Calculated properties

With MACE-MPA-0 (machine-learned potential), we obtain for C on the N site (next to 3 Al and 3 Y) in rhombohedral Y₂ScAlN₄ (R3̄m) (substituted fraction x = 1/16) an energy of substitution of 3.2 eV. With MACE-MPA-0 (machine-learned potential), we obtain for Cl on the S site in pyrite-type OsS₂ (Pa3̄) (substituted fraction x = 1/32) an energy of substitution of 1.0 eV. With MACE-MPA-0 (machine-learned potential), we obtain for Hg substituting for Ga (6-fold site) in Ru3Ga4 (P-1) (under -0.5% of biaxial strain in the (100) plane, 1 in 20) an energy of substitution of 1.0 eV. Calculations on B on the C site (site 2 of 4) in trigonal ZrTa₂C₃ (P3̄m1) (substituted fraction x = 1/18) with DFT-PBEsol yield an energy of substitution of 0.5 eV. Calculations on Se on the As site in rhombohedral InAlPAs (R3m) (substituted fraction x = 1/7) with MACE-MPA-0 (machine-learned potential) yield an energy of substitution of -0.3 eV. Calculations on O substituting for N (next to 2 Al and 4 Sc) in AlSc4N5 (I4/m) (1 in 15) with DFT-r2SCAN yield an energy of substitution of -3.0 eV. With DFT-PBEsol, we obtain for Y on the Ca site in tetragonal CaLa₂S₄ (I4̄2d) (substituted fraction x = 1/4) (remark: doubtful) an energy of substitution of 0.3 eV. With vdW-DF-cx, we obtain for Bi on the Ti site (site 1 of 2) in orthorhombic Ti₃VO₈ (Cmmm) (substituted fraction x = 1/6) (remark: doubtful: it includes the strain energy of another functional's geometry) an energy of substitution of 7.1 eV.